Simulation summary

According to r2SCAN meta-GGA, nitrogen substituting for oxygen together with added hydrogen near the amorphous Al2O3/amorphous InGaZnO4 interface (2.5 Å into the amorphous InGaZnO4 from interface 1) (remark: one site in one model; includes a wider rearrangement of the stack; not checked against measurements) has a H binding energy relative to interstitial H 4.7 Å into a-InGaZnO4, positive if bound, EF at the CBM of a-InGaZnO4 of 0.43 eV.